Computed values

Zr2O (P-31m), spin-orbit: if heavy by DFT (r2SCAN) -> phonon-limited resistivity at 300 K along the most conductive direction (r2SCAN, with any spin-orbit correction) 26.90 μΩ cm, resistivity along the most resistive direction divided by that along the least resistive (r²SCAN, any spin-orbit correction included) 2.59, ρph(77 K) from Ziman's resistivity formula 5.94 μΩ cm, phonon-limited TCR at 300 K (r2SCAN, including any SOC correction) 0.381 % per K, electron Drude lifetime τD at T = 300 K from r2SCAN, with spin–orbit correction if any 16.7 fs, unscreened plasma frequency (r2SCAN, spin-orbit corrected where applicable) 2.54 eV
YCu2Ge2 (I4/mmm), spin-orbit: if heavy by DFT (r2SCAN) -> phonon-limited resistivity at 300 K along the most conductive direction (r2SCAN, with any spin-orbit correction) 13.46 μΩ cm, resistivity along the most resistive direction divided by that along the least resistive (r²SCAN, any spin-orbit correction included) 1.15, phonon-limited resistivity at 77 K from the Ziman formula (r2SCAN, including any spin-orbit correction) 2.37 μΩ cm, phonon-limited TCR at 300 K (r2SCAN, including any SOC correction) 0.358 % per K, electron Drude lifetime τD at T = 300 K from r2SCAN, with spin–orbit correction if any 15.3 fs, unscreened plasma frequency (r2SCAN, spin-orbit corrected where applicable) 4.76 eV
In4As3Se (I-42m) by DFT (r2SCAN) -> phonon-limited resistivity at 300 K along the most conductive direction (r2SCAN, with any spin-orbit correction) 33.75 μΩ cm
ordered YGa0.5Al2.5 (P4/mmm), spin-orbit: if heavy by DFT (r2SCAN) -> phonon-limited resistivity at 300 K along the most conductive direction (r2SCAN, with any spin-orbit correction) 10.75 μΩ cm, resistivity along the most resistive direction divided by that along the least resistive (r²SCAN, any spin-orbit correction included) 1.02, phonon-limited resistivity at 77 K from the Ziman formula (r2SCAN, including any spin-orbit correction) 1.35 μΩ cm, phonon-limited TCR at 300 K (r2SCAN, including any SOC correction) 0.377 % per K, electron Drude lifetime τD at T = 300 K from r2SCAN, with spin–orbit correction if any 13.0 fs, unscreened plasma frequency (r2SCAN, spin-orbit corrected where applicable) 5.88 eV
ScTiB4 (P6/mmm), spin-orbit: if heavy by DFT (r2SCAN) -> phonon-limited resistivity at 300 K along the most conductive direction (r2SCAN, with any spin-orbit correction) 6.75 μΩ cm, resistivity along the most resistive direction divided by that along the least resistive (r²SCAN, any spin-orbit correction included) 1.18, phonon-limited resistivity at 77 K from the Ziman formula (r2SCAN, including any spin-orbit correction) 0.16 μΩ cm, temperature coefficient of resistivity (TCR) due to electron-phonon scattering at 300 K 0.561 % per K, electron Drude lifetime τD at T = 300 K from r2SCAN, with spin–orbit correction if any 24.2 fs, unscreened plasma frequency (r2SCAN, spin-orbit corrected where applicable) 5.33 eV
Ni3As2Se (P6_3/mmc), spin-orbit: if heavy by DFT (r2SCAN) -> phonon-limited resistivity at 300 K along the most conductive direction (r2SCAN, with any spin-orbit correction) 20.04 μΩ cm, resistivity along the most resistive direction divided by that along the least resistive (r²SCAN, any spin-orbit correction included) 1.08, phonon-limited resistivity at 77 K from the Ziman formula (r2SCAN, including any spin-orbit correction) 3.59 μΩ cm, phonon-limited TCR at 300 K (r2SCAN, including any SOC correction) 0.357 % per K, electron Drude lifetime τD at T = 300 K from r2SCAN, with spin–orbit correction if any 7.2 fs, unscreened plasma frequency (r2SCAN, spin-orbit corrected where applicable) 5.67 eV
Nb2SiC (P6_3/mmc), spin-orbit: if heavy by DFT (r2SCAN) -> phonon-limited resistivity at 300 K along the most conductive direction (r2SCAN, with any spin-orbit correction) 12.54 μΩ cm, resistivity along the most resistive direction divided by that along the least resistive (r²SCAN, any spin-orbit correction included) 1.97, phonon-limited resistivity at 77 K from the Ziman formula (r2SCAN, including any spin-orbit correction) 1.63 μΩ cm, phonon-limited TCR at 300 K (r2SCAN, including any SOC correction) 0.441 % per K, electron Drude lifetime τD at T = 300 K from r2SCAN, with spin–orbit correction if any 13.8 fs, unscreened plasma frequency (r2SCAN, spin-orbit corrected where applicable) 4.36 eV
AlB2-type zirconium diboride, spin-orbit: if heavy by DFT (r2SCAN) -> phonon-limited resistivity at 300 K along the most conductive direction (r2SCAN, with any spin-orbit correction) 4.84 μΩ cm, resistivity along the most resistive direction divided by that along the least resistive (r²SCAN, any spin-orbit correction included) 1.23, ρph(77 K) from Ziman's resistivity formula 0.25 μΩ cm, phonon-limited TCR at 300 K (r2SCAN, including any SOC correction) 0.518 % per K, electron Drude lifetime τD at T = 300 K from r2SCAN, with spin–orbit correction if any 46.1 fs, unscreened plasma frequency (r2SCAN, spin-orbit corrected where applicable) 4.54 eV
ZnGa5Ge2N8 (P-42m), spin-orbit: if heavy by DFT (r2SCAN) -> phonon-limited resistivity at 300 K along the most conductive direction (r2SCAN, with any spin-orbit correction) 36.82 μΩ cm, resistivity along the most resistive direction divided by that along the least resistive (r²SCAN, any spin-orbit correction included) 2.14, phonon-limited resistivity at 77 K from the Ziman formula (r2SCAN, including any spin-orbit correction) 4.20 μΩ cm, temperature coefficient of resistivity (TCR) due to electron-phonon scattering at 300 K 0.444 % per K, electron Drude lifetime τD at T = 300 K from r2SCAN, with spin–orbit correction if any 12.3 fs, unscreened plasma frequency (r2SCAN, spin-orbit corrected where applicable) 2.99 eV
Y2Zr3Ru2 (C2/c), spin-orbit: if heavy by DFT (r2SCAN) -> phonon-limited resistivity at 300 K along the most conductive direction (r2SCAN, with any spin-orbit correction) 182.71 μΩ cm, resistivity along the most resistive direction divided by that along the least resistive (r²SCAN, any spin-orbit correction included) 1.63, phonon-limited resistivity at 77 K from the Ziman formula (r2SCAN, including any spin-orbit correction) 48.34 μΩ cm, phonon-limited TCR at 300 K (r2SCAN, including any SOC correction) 0.347 % per K, electron Drude lifetime τD at T = 300 K from r2SCAN, with spin–orbit correction if any 4.2 fs, unscreened plasma frequency (r2SCAN, spin-orbit corrected where applicable) 2.19 eV
L12 Ni3Ge by DFT (r2SCAN) -> phonon-limited resistivity at 300 K along the most conductive direction (r2SCAN, with any spin-orbit correction) 37.79 μΩ cm
YZrPd6 (P4/mmm) by DFT (r2SCAN) -> phonon-limited resistivity at 300 K along the most conductive direction (r2SCAN, with any spin-orbit correction) 5.98 μΩ cm
Sc2BeBSe (P-6m2), spin-orbit: if heavy by DFT (r2SCAN) -> phonon-limited resistivity at 300 K along the most conductive direction (r2SCAN, with any spin-orbit correction) 35.03 μΩ cm, resistivity along the most resistive direction divided by that along the least resistive (r²SCAN, any spin-orbit correction included) 1.02, ρph(77 K) from Ziman's resistivity formula 3.08 μΩ cm, phonon-limited TCR at 300 K (r2SCAN, including any SOC correction) 0.439 % per K, electron Drude lifetime τD at T = 300 K from r2SCAN, with spin–orbit correction if any 11.3 fs, unscreened plasma frequency (r2SCAN, spin-orbit corrected where applicable) 3.51 eV
Ca2Sc3N4 (R-3m), spin-orbit: if heavy by DFT (r2SCAN) -> phonon-limited resistivity at 300 K along the most conductive direction (r2SCAN, with any spin-orbit correction) 4.46 μΩ cm, resistivity along the most resistive direction divided by that along the least resistive (r²SCAN, any spin-orbit correction included) 300.86, phonon-limited resistivity at 77 K from the Ziman formula (r2SCAN, including any spin-orbit correction) 0.41 μΩ cm, phonon-limited TCR at 300 K (r2SCAN, including any SOC correction) 0.451 % per K, electron Drude lifetime τD at T = 300 K from r2SCAN, with spin–orbit correction if any 169.7 fs, unscreened plasma frequency (r2SCAN, spin-orbit corrected where applicable) 2.08 eV
V3SiC2 (P6_3/mmc) by DFT (r2SCAN) -> phonon-limited resistivity at 300 K along the most conductive direction (r2SCAN, with any spin-orbit correction) 31.05 μΩ cm
CuAl4 (I4/m), spin-orbit: if heavy by DFT (r2SCAN) -> phonon-limited resistivity at 300 K along the most conductive direction (r2SCAN, with any spin-orbit correction) 4.07 μΩ cm, resistivity along the most resistive direction divided by that along the least resistive (r²SCAN, any spin-orbit correction included) 1.20, phonon-limited resistivity at 77 K from the Ziman formula (r2SCAN, including any spin-orbit correction) 0.63 μΩ cm, phonon-limited TCR at 300 K (r2SCAN, including any SOC correction) 0.380 % per K, electron Drude lifetime τD at T = 300 K from r2SCAN, with spin–orbit correction if any 10.8 fs, unscreened plasma frequency (r2SCAN, spin-orbit corrected where applicable) 9.96 eV
Mo2SiP (P-6m2), spin-orbit: if heavy by DFT (r2SCAN) -> phonon-limited resistivity at 300 K along the most conductive direction (r2SCAN, with any spin-orbit correction) 16.38 μΩ cm, resistivity along the most resistive direction divided by that along the least resistive (r²SCAN, any spin-orbit correction included) 1.15, phonon-limited resistivity at 77 K from the Ziman formula (r2SCAN, including any spin-orbit correction) 1.56 μΩ cm, phonon-limited TCR at 300 K (r2SCAN, including any SOC correction) 0.411 % per K, electron Drude lifetime τD at T = 300 K from r2SCAN, with spin–orbit correction if any 13.7 fs, unscreened plasma frequency (r2SCAN, spin-orbit corrected where applicable) 4.46 eV
Sc3Se4 (Cmmm) by DFT (r2SCAN) -> phonon-limited resistivity at 300 K along the most conductive direction (r2SCAN, with any spin-orbit correction) 27.19 μΩ cm
YNiAl4Si2 (R-3m), spin-orbit: if heavy by DFT (r2SCAN) -> phonon-limited resistivity at 300 K along the most conductive direction (r2SCAN, with any spin-orbit correction) 13.52 μΩ cm, resistivity along the most resistive direction divided by that along the least resistive (r²SCAN, any spin-orbit correction included) 2.24, phonon-limited resistivity at 77 K from the Ziman formula (r2SCAN, including any spin-orbit correction) 1.41 μΩ cm, phonon-limited TCR at 300 K (r2SCAN, including any SOC correction) 0.411 % per K, electron Drude lifetime τD at T = 300 K from r2SCAN, with spin–orbit correction if any 23.3 fs, unscreened plasma frequency (r2SCAN, spin-orbit corrected where applicable) 3.56 eV
PdBe4B (R3m), spin-orbit: if heavy by DFT (r2SCAN) -> phonon-limited resistivity at 300 K along the most conductive direction (r2SCAN, with any spin-orbit correction) 18.54 μΩ cm, resistivity along the most resistive direction divided by that along the least resistive (r²SCAN, any spin-orbit correction included) 1.04, phonon-limited resistivity at 77 K from the Ziman formula (r2SCAN, including any spin-orbit correction) 1.41 μΩ cm, temperature coefficient of resistivity (TCR) due to electron-phonon scattering at 300 K 0.458 % per K, electron Drude lifetime τD at T = 300 K from r2SCAN, with spin–orbit correction if any 8.8 fs, unscreened plasma frequency (r2SCAN, spin-orbit corrected where applicable) 5.41 eV
ScTiBe2Ge2 (P-3m1), spin-orbit: if heavy by DFT (r2SCAN) -> phonon-limited resistivity at 300 K along the most conductive direction (r2SCAN, with any spin-orbit correction) 17.82 μΩ cm, resistivity along the most resistive direction divided by that along the least resistive (r²SCAN, any spin-orbit correction included) 1.27, phonon-limited resistivity at 77 K from the Ziman formula (r2SCAN, including any spin-orbit correction) 1.86 μΩ cm, phonon-limited TCR at 300 K (r2SCAN, including any SOC correction) 0.406 % per K, electron Drude lifetime τD at T = 300 K from r2SCAN, with spin–orbit correction if any 15.7 fs, unscreened plasma frequency (r2SCAN, spin-orbit corrected where applicable) 4.04 eV
ScZr5Be2B10 (Amm2), spin-orbit: if heavy by DFT (r2SCAN) -> phonon-limited resistivity at 300 K along the most conductive direction (r2SCAN, with any spin-orbit correction) 8.50 μΩ cm, resistivity along the most resistive direction divided by that along the least resistive (r²SCAN, any spin-orbit correction included) 2.08, phonon-limited resistivity at 77 K from the Ziman formula (r2SCAN, including any spin-orbit correction) 0.51 μΩ cm, temperature coefficient of resistivity (TCR) due to electron-phonon scattering at 300 K 0.515 % per K, electron Drude lifetime τD at T = 300 K from r2SCAN, with spin–orbit correction if any 24.5 fs, unscreened plasma frequency (r2SCAN, spin-orbit corrected where applicable) 4.37 eV
Sc2Mg7N (P-3m1), spin-orbit: if heavy by DFT (r2SCAN) -> phonon-limited resistivity at 300 K along the most conductive direction (r2SCAN, with any spin-orbit correction) 10.51 μΩ cm, resistivity along the most resistive direction divided by that along the least resistive (r²SCAN, any spin-orbit correction included) 3.96, phonon-limited resistivity at 77 K from the Ziman formula (r2SCAN, including any spin-orbit correction) 1.44 μΩ cm, phonon-limited TCR at 300 K (r2SCAN, including any SOC correction) 0.400 % per K, electron Drude lifetime τD at T = 300 K from r2SCAN, with spin–orbit correction if any 17.0 fs, unscreened plasma frequency (r2SCAN, spin-orbit corrected where applicable) 4.53 eV
Nb5Mo3 (Im-3m), spin-orbit: if heavy by DFT (r2SCAN) -> phonon-limited resistivity at 300 K along the most conductive direction (r2SCAN, with any spin-orbit correction) 8.04 μΩ cm, resistivity along the most resistive direction divided by that along the least resistive (r²SCAN, any spin-orbit correction included) 1.00, phonon-limited resistivity at 77 K from the Ziman formula (r2SCAN, including any spin-orbit correction) 1.08 μΩ cm, phonon-limited TCR at 300 K (r2SCAN, including any SOC correction) 0.370 % per K, electron Drude lifetime τD at T = 300 K from r2SCAN, with spin–orbit correction if any 9.1 fs, unscreened plasma frequency (r2SCAN, spin-orbit corrected where applicable) 8.16 eV